Computed values

K2NaCl3 in P-3m1, trigonal, (0001) in-plane biaxial strain of -2.4% by r²SCAN+D3(BJ) -> E_strain 3.892 meV per atom, average in-plane stress (σxx + σyy)/2 (tensile > 0) -0.834 GPa
HfZr5N6 in P-6m2, hexagonal, (10-10) in-plane biaxial strain of +1.2% by PET-MAD-S 1.6 (machine-learned potential) -> E_strain 5.913 meV per atom, average in-plane stress (σxx + σyy)/2 (tensile > 0) 6.482 GPa